Simulation summary

## indium gallium oxide (amorphous, 2 In per 1 Ga), In atom (bonded to 6 O at 2.06 to 2.57 Å), pristine, quenched model 1
HSE06 on r2SCAN geometries results
remark: such values missed their lab check, which had only other elements; a learned potential made the glass
C_Q (e²qQ/h) of ¹¹⁵In: 239 MHz

## underdense amorphous InGaZnO4 of density 5.53 g/cm³, In atom (bonded to 5 O; 3.53 Å from the defect) at interstitial H (charge -1; as H on metal; nearest metals Ga at 1.6 Å, Zn at 1.7 Å, Ga at 3.1 Å, Ga at 3.1 Å and Ga at 3.1 Å)
HSE06 on r2SCAN geometries results
remark: such values missed their lab check, which had only other elements; a learned potential made the glass; usually not the lowest form at this charge
C_Q (e²qQ/h) of ¹¹⁵In: 171 MHz

## a-In–Ga–Zn–O with cation ratio In:Ga:Zn = 1:1:2, In atom (bonded to 5 O at 2.05 to 2.32 Å), pristine, quenched model 6
LAK on r2SCAN geometries results
remark: such values missed their lab check, which had only other elements; a learned potential made the glass
C_Q (e²qQ/h) of ¹¹⁵In: 312 MHz

## amorphous In-Ga-Zn oxide (In:Ga:Zn = 5:1:3), In atom (bonded to 6 O at 2.09 to 2.24 Å), defect-free, quenched sample 3
r²SCAN results
remark: such values missed their lab check, which had only other elements; a learned potential made the glass
C_Q (e²qQ/h) of ¹¹⁵In: 142 MHz
asymmetry parameter of the nuclear quadrupole interaction: 0.49

## a-In–Ga–Zn–O with cation ratio In:Ga:Zn = 4:2:3, In atom (bonded to 6 O; 3.61 Å from the defect) at interstitial H (charge +1; as a hydroxyl; nearest metals Ga at 2.3 Å, Zn at 2.4 Å, Ga at 2.8 Å, In at 3.1 Å and Zn at 3.2 Å)
LAK on r2SCAN geometries results
remark: such values missed their lab check, which had only other elements; a learned potential made the glass
C_Q (e²qQ/h) of ¹¹⁵In: 122 MHz

## a-In–Ga–Zn–O with cation ratio In:Ga:Zn = 5:1:6, In atom (neighbours O at 2.05, 2.12, 2.17, 2.17 and 2.20 Å; nearest metal Zn at 2.96 Å; 2.46 Å from the defect) at an O vacancy (charge +2; the missing O was bonded to 3 In; nearest metals In at 2.3 Å, In at 2.5 Å, In at 3.0 Å, In at 3.2 Å and In at 3.3 Å)
HSE06 on r2SCAN geometries results
remark: such values missed their lab check, which had only other elements; a learned potential made the glass; includes a lasting rearrangement of the glass; the sign means little, as η is near 1
C_Q (e²qQ/h) of ¹¹⁵In: 324 MHz
asymmetry parameter of the nuclear quadrupole interaction: 0.92

## a-In–Ga–Zn–O with cation ratio In:Ga:Zn = 3:1:1, In atom (with a share of the trapped electrons; neighbours O at 2.19, 2.19, 2.20 and 2.37 Å; nearest metal In at 2.85 Å; 2.05 Å from the defect) at an O vacancy (charge 0; the missing O was bonded to 4 In; nearest metals In at 1.9 Å, In at 2.0 Å, In at 2.6 Å, In at 2.6 Å and In at 3.6 Å)
LAK on r2SCAN geometries results
remark: such values missed their lab check, which had only other elements; a learned potential made the glass
C_Q (e²qQ/h) of ¹¹⁵In: -276 MHz
asymmetry parameter of the nuclear quadrupole interaction: 0.55

## amorphous In-Zn oxide (In:Zn = 5:1), In atom (bonded to 5 O at 2.12 to 2.28 Å), defect-free, quenched sample 1
HSE06 on r2SCAN geometries results
remark: such values missed their lab check, which had only other elements; a learned potential made the glass; the sign means little, as η is near 1
C_Q (e²qQ/h) of ¹¹⁵In: -196 MHz